Computed values

wurtzite GaN [P63mc], Ca on Ga's site next to Zn on Ga's site, charge -1, spin 1/2, about Cs symmetry, nucleus: Ca with 4 N at 2.21 to 2.26 Å, part of the defect, 2.23 Å from the atom with the most spin | r2SCAN on HSE06 geometries | ⁴³Ca quadrupolar coupling constant C_Q: -2.08 MHz | Voronoi spin population of the atom: 0.038 electrons
monoclinic hafnium(IV) oxide, calcium–sulfur defect pair (Ca(Hf)–S(O)), charge -1, spin 1/2, on the O site with 3 Hf at a mean 2.08 Å, about C1 symmetry, nucleus: Ca with 6 O at 2.19 to 2.40 Å and 1 S at 2.90 Å, part of the defect, 2.9 Å from the atom with the most spin | r2SCAN on HSE06 geometries (remark: this charge is never the stable one) | ⁴³Ca quadrupolar coupling constant C_Q: -3.42 MHz | Voronoi spin population of the atom: 0.017 electrons